Computed values

Compound  Case  Theory  Remark  ΔE$_r$ (each adsorbed species calculated separately) [eV]
reaction MoO$_2$I$_2$* + H* → MoO$_2$I* + HI* on the Mo(321) surface  -  optB88-vdW//rev-vdW-DF2  this method puts whole depositions too far uphill  2.27
surface reaction Me-amd(ads) + HCOOH(ads) → HMe-amd(ads) + HCOO(ads) on Ru(10$\bar{1}$1)  HMe-amd: N,N'-dimethylacetamidine, Me-amd: N,N'-dimethylacetamidinate  optB88-vdW//rev-vdW-DF2  not checked against measurements  -0.65